Formula  Case  Method  Electron affinity [eV]
protactinium tetrachloride  (001)-oriented film, ~8 Å thick, outermost Cl replaced by I  r²SCAN  4.78